DFT results

Ag5PS4Cl2 (Amm2) by PBE → electron effective mass 0.23 m_e